Calculated properties

We ran r2SCAN+rVV10 on TiO2:Sn (rutile, 1 Sn_Ti in 8 f.u.) ((110) film at -2% biaxial strain, space group C2/m) (remark: not checked against measurements) and found that its share of O in the valence band edge is 0.98, its share of Ti in the conduction band edge is 0.92 and its share of O in the conduction band edge is 0.07.